Simulation summary

Calculations on an O atom (bonded to 1 In, 1 Ga and 1 Zn; 3.72 Å from the defect) at an O vacancy (charge 0; the missing O was bonded to 1 In, 1 Ga and 1 Zn; nearest metals Zn at 1.6 Å, Ga at 1.9 Å, In at 1.9 Å, Ga at 2.6 Å and Ga at 3.0 Å) in amorphous form of InGaZnO₄ with r²SCAN (remark: such values missed their lab check; a learned potential made the glass) yield a quadrupole coupling C_Q of ¹⁷O of 4.23 MHz and a field-gradient asymmetry η of 0.71.